First-principles data

When PtAlSi (Pnma, orthorhombic) is calculated with r2SCAN, from the optical spectrum, the Drude plasma frequency is 6.26 eV.